Calculated properties

formula & symmetry & case & functional & remark & result \\
\hline
bcc Fe & Im-3m & +3% biaxial strain in the (001) plane & PET-OMat-S (machine-learned potential) & - & energy relative to the unstrained structure 13.88 meV atom⁻¹; ⟨σ$_{∥}$⟩ (tension positive) 6.312 GPa \\
lithium zirconium molybdenum oxide (Li$_{2}$ZrMoO$_{6}$) & R3 & +3% [11-20]/[0001] shear strain & GGA-PBE & - & energy relative to the unstrained structure 1.570 meV atom⁻¹; tangential stress 1.540 GPa \\
hafnium platinum silicide (HfPtSi$_{2}$) & Pmn2$_{1}$ & -3.6% equibiaxial strain in (001), other strain components zero & PET-OMAD-S (machine-learned potential) & - & energy relative to the unstrained structure 55.28 meV atom⁻¹; ⟨σ$_{∥}$⟩ (tension positive) -17.75 GPa \\
Ni$_{3}$Fe intermetallic & R-3m & uniaxial [11-20] strain of -1% & EAM (force field) & - & energy relative to the unstrained structure 0.656 meV atom⁻¹; uniaxial stress σ (positive in tension) -2.023 GPa \\
iron cobalt silicide (FeCoSi$_{4}$) & R-3m & (0001) in-plane biaxial strain of +1.2% & GGA-PBEsol & doubtful & energy relative to the unstrained structure 2.818 meV atom⁻¹ \\
indium gallium aluminum phosphide (In$_{2}$Ga$_{3}$AlP$_{6}$) & Cm & uniaxial [010] strain of -1.5% & PET-OMAD-S (machine-learned potential) & - & energy relative to the unstrained structure 1.647 meV atom⁻¹; uniaxial stress σ (positive in tension) -1.595 GPa \\
NaPd3 & I4/mmm & +2% biaxial strain in the (001) plane & PET-OMat-S (machine-learned potential) & - & energy relative to the unstrained structure 3.588 meV atom⁻¹; ⟨σ$_{∥}$⟩ (tension positive) 1.765 GPa \\
KNaH2S2 & Pm & -1% biaxial strain in the (001) plane & PET-OMat-S (machine-learned potential) & - & energy relative to the unstrained structure 0.195 meV atom⁻¹; ⟨σ$_{∥}$⟩ (tension positive) -0.159 GPa \\
GeSi$_{3}$O$_{8}$ & C2/m & uniaxial [001] strain of +2% & rigid-ion Morse (force field) & - & energy relative to the unstrained structure 3.667 meV atom⁻¹; uniaxial stress σ (positive in tension) 6.689 GPa \\
ZrWMo4N6 & P3m1 & +3% uniaxial strain along [1-100], other dimensions held & CHGNet 0.3.0 (machine-learned potential) & - & energy relative to the unstrained structure 7.203 meV atom⁻¹; uniaxial stress σ (positive in tension) 7.421 GPa \\
orthorhombic BaI$_{2}$ & - & uniaxial [100] strain of +1.5% & PET-OMat-S (machine-learned potential) & - & energy relative to the unstrained structure 0.552 meV atom⁻¹; uniaxial stress σ (positive in tension) 0.267 GPa \\
Cd$_{2}$Zn$_{2}$PbGeO$_{8}$ & Pmm2 & +4.5% [100]/[010] shear strain & GGA-PBE & - & energy relative to the unstrained structure 2.648 meV atom⁻¹; tangential stress 1.433 GPa \\
SnGeSiN$_{4}$ & Pm & uniaxial [100] strain of -1% & PET-OMat-S+D3(BJ) (machine-learned potential) & - & energy relative to the unstrained structure 0.420 meV atom⁻¹; uniaxial stress σ (positive in tension) -1.080 GPa \\
CdZn$_{3}$S$_{3}$Se & R3m & (0001) in-plane biaxial strain of +1% & SevenNet-0 (machine-learned potential) & - & energy relative to the unstrained structure 1.609 meV atom⁻¹; ⟨σ$_{∥}$⟩ (tension positive) 1.131 GPa \\
tungsten molybdenum oxide (WMoO$_{6}$) & P4mm & +1.6% [100] uniaxial strain, lateral dimensions fixed & HSEsol & doubtful: it includes the strain energy of another functional's geometry & energy relative to the unstrained structure 15.83 meV atom⁻¹ \\
lithium tantalum oxide (Li$_{5}$TaO$_{5}$) & C2/m & uniaxial [100] strain of +1.6% & optB88-vdW & - & energy relative to the unstrained structure 1.133 meV atom⁻¹; uniaxial stress σ (positive in tension) 2.256 GPa \\
LuYOsMg intermetallic & F-43m & uniaxial [110] strain of +1.6% & PET-OMat-S (machine-learned potential) & - & energy relative to the unstrained structure 1.373 meV atom⁻¹; uniaxial stress σ (positive in tension) 1.301 GPa \\
Cd$_{3}$Hg$_{3}$S$_{4}$Se$_{2}$ & Cm & uniaxial [100] strain of -1.6% & SevenNet-0 (machine-learned potential) & - & energy relative to the unstrained structure 0.837 meV atom⁻¹; uniaxial stress σ (positive in tension) -0.591 GPa \\
TaSnS$_{2}$Se$_{2}$ & - & sheet, biaxial strain ε$_{∥}$ = -0.8% & SevenNet-l3i5 (machine-learned potential) & - & energy relative to the unstrained structure 0.909 meV atom⁻¹; average in-plane stress (tensile positive) -0.463 N/m \\
barium zirconium tin oxide (Ba$_{3}$ZrSn$_{2}$O$_{9}$) & P4/mmm & +1% [001] uniaxial strain, lateral dimensions fixed & rigid-ion Morse (force field) & - & energy relative to the unstrained structure 1.267 meV atom⁻¹; uniaxial stress σ (positive in tension) 2.801 GPa \\
silver zinc lead sulfide (Ag$_{2}$ZnPbS$_{4}$) & I-42m & (100) in-plane biaxial strain of +1.2% & GGA-PBE & - & energy relative to the unstrained structure 0.905 meV atom⁻¹; ⟨σ$_{∥}$⟩ (tension positive) 0.528 GPa \\
Ga4AlAs5 & Imm2 & -2.25% uniaxial strain along [100] & SevenNet-0 (machine-learned potential) & - & energy relative to the unstrained structure 2.874 meV atom⁻¹; uniaxial stress σ (positive in tension) -1.719 GPa \\
AuHO & Aem2 & -0.8% biaxial strain in the (100) plane & PBE+D3(BJ) & - & energy relative to the unstrained structure 0.466 meV atom⁻¹; ⟨σ$_{∥}$⟩ (tension positive) -0.482 GPa \\
iridium platinum silicide (IrPt$_{7}$Si$_{8}$) & Pm & (100) in-plane biaxial strain of -1.5% & MACE-MPA-0 (machine-learned potential) & - & energy relative to the unstrained structure 7.433 meV atom⁻¹; ⟨σ$_{∥}$⟩ (tension positive) -5.319 GPa \\
RuNiGe2 & P21 & -2.4% biaxial strain in the (010) plane & PET-OMat-S (machine-learned potential) & - & energy relative to the unstrained structure 9.487 meV atom⁻¹; ⟨σ$_{∥}$⟩ (tension positive) -4.567 GPa \\
GeSiCSn & Cm & (001) in-plane biaxial strain of +1.5% & PET-MAD-S 1.6 (machine-learned potential) & - & energy relative to the unstrained structure 4.560 meV atom⁻¹; ⟨σ$_{∥}$⟩ (tension positive) 2.579 GPa \\
Zn$_{2}$SeTe & P3m1 & (10-10) in-plane biaxial strain of -2% & PET-OMAD-S (machine-learned potential) & - & energy relative to the unstrained structure 6.303 meV atom⁻¹; ⟨σ$_{∥}$⟩ (tension positive) -2.040 GPa \\
Co$_{3}$Cu$_{2}$ intermetallic & C2/m & +1.6% equibiaxial strain in (100), other strain components zero & MEAM (force field) & - & energy relative to the unstrained structure 5.122 meV atom⁻¹; ⟨σ$_{∥}$⟩ (tension positive) 3.985 GPa \\
InGaNAs & R3m & (11-20) in-plane biaxial strain of -2% & PET-OMat-S (machine-learned potential) & - & energy relative to the unstrained structure 4.727 meV atom⁻¹; ⟨σ$_{∥}$⟩ (tension positive) -2.057 GPa \\
BaSb2O6 & P-31m & +1.2% biaxial strain in the (0001) plane & CHGNet 0.3.0 (machine-learned potential) & - & energy relative to the unstrained structure 2.179 meV atom⁻¹; ⟨σ$_{∥}$⟩ (tension positive) 1.820 GPa \\
Ru$_{2}$IrNi$_{2}$Al$_{5}$ intermetallic & P4mm & (001) in-plane biaxial strain of +0.75% & MACE-MPA-0 (machine-learned potential) & - & energy relative to the unstrained structure 1.567 meV atom⁻¹; ⟨σ$_{∥}$⟩ (tension positive) 2.550 GPa \\
SnGeS$_{2}$Se$_{2}$ & - & sheet, -1% uniaxial strain along the shortest lattice vector & GGA-PBEsol & - & energy relative to the unstrained structure 0.859 meV atom⁻¹; in-plane uniaxial stress (+ tensile, − compressive) -0.720 N/m \\